Calculations on a bare Mo(110) surface (0.84 nm² slab cell) with RPBE//r2SCAN+rVV10 yield a work function of 4.38 eV. Calculations on an adsorbed 1,5-COD layer on Cu(111) (0.9 nm² cell, cod: 1,5-cyclooctadiene) with rev-vdW-DF2 (remark: at best metastable in rev-vdW-DF2) yield a work function (3.3 per nm²) of 3.68 eV and a mean Bader charge per adsorbate (3.3 per nm²) of -0.09 e. With rev-vdW-DF2, we obtain for BH/Ru(0001) (slab cell with a surface area of 1.02 nm²) (remark: lies above a mixture of thinner and denser layers in rev-vdW-DF2) a work function (3.9 per nm²) of 5.03 eV, a mean Bader charge per adsorbate (3.9 per nm²) of -0.07 e, a work function (9.8 per nm²) of 5.57 eV and a mean Bader charge per adsorbate (9.8 per nm²) of -0.06 e. With rev-vdW-DF2//r2SCAN+rVV10, we obtain for a rearranged form of bare C54-TiSi2(001), after adsorbing 15.3 H per nm² (1.57 nm² cell) (remark: a rebuilt layer, which a real surface needn't reach) a work function of 4.38 eV and a change in work function from the unmodified surface of -0.21 eV. With rev-vdW-DF2, we obtain for an adlayer of SiCl on Co(0001) (0.85 nm² cell) a work function (7.1 per nm²) of 5.04 eV, a mean Bader charge per adsorbate (7.1 per nm²) of 0.36 e, a work function (9.4 per nm²) of 4.90 eV, a mean Bader charge per adsorbate (9.4 per nm²) of 0.36 e, a work function (10.6 per nm²) of 4.97 eV and a mean Bader charge per adsorbate (10.6 per nm²) of 0.35 e. With RPBE on rescaled r2SCAN geometries, we obtain for an unsupported 1.23-nm-thick nanosheet with (111) faces, made of CoSi2 (Fm-3m, No. 225) (slab of 12 atomic layers cleaved to leave Si 0.77 Å above the underlying Co plane on each face, upper face carrying an ordered array of 8.2 O adatoms per nm²) (remark: this method missed its lab check on elements' work functions) a work function (mean of the top and bottom faces) of 5.88 eV. Calculations on N-adsorbed Al(111) (θ = 10.9 N/nm², initially adsorbate-free surface) (0.83 nm² slab cell) with r2SCAN+rVV10 (remark: a rebuilt layer, which a real surface needn't reach; this method missed its lab check on level shifts) yield a work function of 3.96 eV and a change in work function from the unmodified surface of -0.23 eV. Calculations on C5H4Et adsorbed on Rh(211) (slab cell with a surface area of 1.78 nm²) with rev-vdW-DF2 yield a work function (2.2 per nm²) of 3.75 eV, a mean Bader charge per adsorbate (2.2 per nm²) of -0.23 e, a work function (2.8 per nm²) of 3.66 eV, a mean Bader charge per adsorbate (2.8 per nm²) of -0.25 e, a work function (3.4 per nm²) of 3.63 eV and a mean Bader charge per adsorbate (3.4 per nm²) of -0.27 e. Calculations on Cl-adsorbed Ir(111) (θ = 3.9 Cl/nm², initially adsorbate-free surface) (0.76 nm² slab cell) with RPBE//r2SCAN+rVV10 (remark: r2SCAN+rVV10 missed its lab check on level shifts) yield a work function of 4.77 eV and a change in work function from the unmodified surface of -0.59 eV. Calculations on a freestanding NW (wire axis ∥ [010], D = 0.47 nm) of Ni2Si (Pnma, No. 62) (Ni4Si2 per period, 6 atoms in total) with r²SCAN (remark: this method missed its lab check on elements' work functions) yield a work function of 4.23 eV.